Formula	Case	Method	Remark	Result
amorphous SiO2 (low density)	reaction Si-O + HCl → Si-Cl + H-O of one molecule with one Si-O bond, at one 1.62 Å bond picked as typical, with the attacked Si bonded to 4 O, and the leaving O to 2 Si at an angle of 129° to the bond, with the molecule beside it, before it reacts	r²SCAN+rVV10	the glass is a bond-switching model	Bader charge of the attacked Si 3.26 e; Bader charge of the leaving O -1.63 e; Bader charge of the molecule's Cl -0.31 e; Bader charge of the transferred H 0.32 e
OSG (SiCOH) with one methyl group per three Si atoms (modeled as Si30C10O55H30)	reaction Si-CH3 + H2S → Si-SH + CH4 of one molecule with one Si-CH3 bond, at one 1.83 Å bond picked as typical, with the attacked Si bonded to 3 O and 1 C, and the leaving C to 3 H and 1 Si at angles of 110°, 111° and 112° to the bond, in the product	r²SCAN+rVV10	the glass is a bond-switching model	Bader charge of the attacked Si 3.13 e; Bader charge of the molecule's S -0.67 e
SiOₓ (amorphous, x = 1.5, cell formula Si44O66)	reaction Si-Si + HCl → Si-Cl + H-Si of one molecule with one Si-Si bond, at one 2.33 Å bond picked as typical, with the attacked Si bonded to 3 O and 1 Si, and the leaving Si to 1 O and 3 Si at angles of 104°, 108° and 114° to the bond, with the molecule beside it, before it reacts	r²SCAN+rVV10	the glass is a bond-switching model	Bader charge of the attacked Si 2.23 e; Bader charge of the leaving Si 1.16 e; Bader charge of the molecule's Cl -0.30 e; Bader charge of the transferred H 0.32 e
amorphous silicon oxycarbide with 9% C and no H (modelled as Si42C10O64)	reaction Si-C + H2S → Si-SH + H-C of one molecule with one Si-C bond, at one 1.97 Å bond picked for a low product, with the attacked Si bonded to 3 O and 1 C, and the leaving C to 4 Si at angles of 100°, 110° and 111° to the bond, with the molecule beside it, before it reacts	r²SCAN+rVV10	the glass is a bond-switching model	Bader charge of the attacked Si 3.12 e; Bader charge of the leaving C -2.72 e; Bader charge of the molecule's S 0.05 e; Bader charge of the transferred H -0.01 e